We ran PBEsol (partly with r2SCAN force constants) + T-matrix and Boltzmann transport on B_i in cubic diamond (C) (defect charge +1, concentration 1e20 cm⁻³, carrier-phonon scattering not included) (remark: the same calculation in r2SCAN missed its lab check on dopants that give free carriers; from a small supercell, whose images affect the defect strongly) and found that its κ_lat(200 K) is 994 W/mK, its κ_lat(400 K) is 468 W/mK and its κ_lat(600 K) is 402 W/mK.

When Si_In in ZB InP (defect charge +1, concentration 1e20 cm⁻³, carrier-phonon scattering not included) is calculated with r2SCAN + T-matrix and Boltzmann transport (remark: this method missed its lab check on dopants that give free carriers; the defect's scattering is probably a little low), the κ_lat(200 K) is 42.2 W/mK, the κ_lat(400 K) is 23.7 W/mK and the κ_lat(600 K) is 16.0 W/mK.

When Li_i in monoclinic Ga2O3 (q = +1, defect density 1×10²⁰ cm⁻³, without phonon-carrier scattering, orientational average) is calculated with PBEsol (partly with r2SCAN force constants) + T-matrix and Boltzmann transport (remark: the same calculation in r2SCAN missed its lab check on dopants that give free carriers; the defect's scattering is probably a little low), the κ_lat(200 K) is 23.0 W/mK, the κ_lat(400 K) is 11.0 W/mK and the κ_lat(600 K) is 7.33 W/mK.

We ran HSE06 (partly with r2SCAN force constants) + T-matrix and Boltzmann transport on N_As in zinc-blende BAs (charge q = 0, n_def = 1×10²⁰ cm⁻³) (remark: the same calculation in r2SCAN missed its lab check) and found that its κ_lat(200 K) is 324 W/mK, its κ_lat(400 K) is 194 W/mK and its κ_lat(600 K) is 151 W/mK.

We ran r2SCAN + T-matrix and Boltzmann transport on B_C in 4H-SiC (4H polytype, quasi-cubic C site, q = 0, spin moment 1 μ_B, defect density 1e20 cm⁻³, isotropic average) (remark: this method missed its lab check; leaves out scattering by the defect's spin or reorientation; rough, as its electronic state depends on the k-points; the force constants are rough) and found that its κ_lat(200 K) is 351 W/mK, its κ_lat(400 K) is 156 W/mK and its κ_lat(600 K) is 105 W/mK.

We ran HSE06 (partly with r2SCAN force constants) + T-matrix and Boltzmann transport on Al on Ge's site in rutile GeO2 (P42/mnm) (charge -1, no free-carrier scattering, 1e20 defects/cm³, averaged over directions) (remark: the same calculation in r2SCAN missed its lab check on dopants that give free carriers; the defect's scattering is probably a little low) and found that its κ_lat(200 K) is 83.8 W/mK, its κ_lat(400 K) is 34.5 W/mK and its κ_lat(600 K) is 21.9 W/mK.

When As_Si in Si-I (defect charge +1, concentration 1e20 cm⁻³, carrier-phonon scattering not included) is calculated with r2SCAN + T-matrix and Boltzmann transport (remark: this method missed its lab check on dopants that give free carriers), the κ_lat(200 K) is 154 W/mK, the κ_lat(400 K) is 76.8 W/mK and the κ_lat(600 K) is 51.9 W/mK.

We ran HSE06 (partly with r2SCAN force constants) + T-matrix and Boltzmann transport on Mg_Ga in zinc-blende GaAs (F-43m) (defect charge -1, concentration 1e20 cm⁻³, carrier-phonon scattering not included) (remark: the same calculation in r2SCAN missed its lab check on dopants that give free carriers; the defect's scattering is probably a little low) and found that its κ_lat(200 K) is 48.3 W/mK, its κ_lat(400 K) is 25.8 W/mK and its κ_lat(600 K) is 17.4 W/mK.

When Au_Zn in ZnInGaO4 (R3m) (ordered host, defect charge +1, defect density 1E20/cm³, carrier scattering of phonons omitted, direction-averaged) is calculated with PBEsol (partly with r2SCAN force constants) + T-matrix and Boltzmann transport (remark: the same calculation in r2SCAN missed its lab check on dopants that give free carriers; the defect's scattering is probably a little low; the real, disordered material conducts heat much less well), the κ_lat(200 K) is 25.2 W/mK, the κ_lat(400 K) is 12.3 W/mK and the κ_lat(600 K) is 8.22 W/mK.

When Fe_i in monoclinic HfO2 (P2_1/c) (charge state +3, 3 unpaired electrons, free-carrier scattering neglected, defect concentration 1 × 10²⁰ cm⁻³, directionally averaged) is calculated with HSE06 (partly with r2SCAN force constants) + T-matrix and Boltzmann transport (remark: the same calculation in r2SCAN missed its lab check on dopants that give free carriers; the defect's scattering is probably a little low; leaves out scattering by the defect's spin or reorientation; the host's anharmonic force constants fit less well than usual), the κ_lat(200 K) is 14.9 W/mK, the κ_lat(400 K) is 8.01 W/mK and the κ_lat(600 K) is 5.68 W/mK.

When a vacancy on O's site in rutile SnO2 (P42/mnm) (neutral, 1e20 defects/cm³, averaged over directions) is calculated with HSE06 (partly with r2SCAN force constants) + T-matrix and Boltzmann transport (remark: the same calculation in r2SCAN missed its lab check; a lower structure may have been missed; this charge state may not be the stable one), the κ_lat(200 K) is 39.8 W/mK, the κ_lat(400 K) is 22.4 W/mK and the κ_lat(600 K) is 15.7 W/mK.

When Zn_i in zinc-blende BN (defect charge +2, concentration 1e20 cm⁻³, carrier-phonon scattering not included) is calculated with r2SCAN + T-matrix and Boltzmann transport (remark: this method missed its lab check on dopants that give free carriers; the defect's scattering is probably a little low), the κ_lat(200 K) is 388 W/mK, the κ_lat(400 K) is 219 W/mK and the κ_lat(600 K) is 191 W/mK.

We ran HSE06 (partly with r2SCAN force constants) + T-matrix and Boltzmann transport on Mn on Mg's site in MgO (Fm-3m) (charge +2, 3 unpaired electrons, no free-carrier scattering, 1e20 defects/cm³) (remark: the same calculation in r2SCAN missed its lab check on dopants that give free carriers; the defect's scattering is probably a little low; leaves out scattering by the defect's spin or reorientation) and found that its κ_lat(200 K) is 70.0 W/mK, its κ_lat(400 K) is 34.1 W/mK and its κ_lat(600 K) is 22.1 W/mK.

When Cu on Ga's site in wurtzite GaN (P63mc) (charge -1, 1 unpaired electron, no free-carrier scattering, 1e20 defects/cm³, averaged over directions) is calculated with HSE06 (partly with r2SCAN force constants) + T-matrix and Boltzmann transport (remark: the same calculation in r2SCAN missed its lab check on dopants that give free carriers; the defect's scattering is probably a little low; leaves out scattering by the defect's spin or reorientation), the κ_lat(200 K) is 97.8 W/mK, the κ_lat(400 K) is 65.7 W/mK and the κ_lat(600 K) is 50.6 W/mK.

We ran HSE06 (partly with r2SCAN force constants) + T-matrix and Boltzmann transport on Sb_Ge in diamond-cubic Ge (defect charge +1, concentration 1e20 cm⁻³, carrier-phonon scattering not included) (remark: the same calculation in r2SCAN missed its lab check on dopants that give free carriers) and found that its κ_lat(200 K) is 81.6 W/mK, its κ_lat(400 K) is 41.2 W/mK and its κ_lat(600 K) is 27.5 W/mK.

When Be_Al in wurtzite AlN (P6_3mc) (q = -1, defect density 1×10²⁰ cm⁻³, without phonon-carrier scattering, orientational average) is calculated with HSE06 (partly with r2SCAN force constants) + T-matrix and Boltzmann transport (remark: the same calculation in r2SCAN missed its lab check on dopants that give free carriers; the defect's scattering is probably a little low), the κ_lat(200 K) is 469 W/mK, the κ_lat(400 K) is 180 W/mK and the κ_lat(600 K) is 113 W/mK.